Computed values

WZnAl2 (I-4m2), ε_biax = -2% in the (001) plane
functional: HSE06
remark: without LO-TO splitting
top optical phonon: 392 cm-1

ScNi2Si2 (I4/mmm)
functional: r2SCAN
remark: without LO-TO splitting
top optical phonon: 464 cm-1